First-principles data

Crystal; System; Method; Remark; Result
clean Si(001)-2×1; band of the symmetric Ge-H stretch of GeH3 bonded to Ge (one mode per cell) at the reacting site after the step GeH4(g) → GeH3* + H* (at neighbouring atoms of two dimers in one row (bare Si and bare Ge)), 2.4 nm² cell; r²SCAN+rVV10; the product may have lower forms; "average length of the stretching bonds 1.527 angstrom; Cartesian harmonic force constant k coupling the two atoms along their bond 16.0 eV/Å²"
α-cristobalite SiO2(101) slab bearing 4.9 single silanols (≡Si-OH) per square nanometer of surface; "band of the Mo-N stretch of NH2 bonded to Mo (mixed with the wag of NH2 bonded to Mo; one mode per cell) at the reacting site after the step O-MoCl4* + NH3 → O-MoCl3(NH2)* + HCl (earlier: MoCl5 binds at O-H and loses Cl as HCl), 1.6 nm² per periodic cell"; rev-vdW-DF2; the product may have lower forms; average length of the stretching bonds 1.927 angstrom
β-Si3N4(0001) functionalized with NH2 at 6.0/nm² and NH at 6.0/nm²; "band of the symmetric N-C stretch of CH3 bonded to N (mixed with the rock of CH3 bonded to N; one mode per cell) at the reacting site after the step N-H* + SiMe3(NMe2) → N-SiMe2(NMe2)* + CH4, 1.5 nm² per periodic cell"; PBEsol; the product may have lower forms; average length of the stretching bonds 1.447 angstrom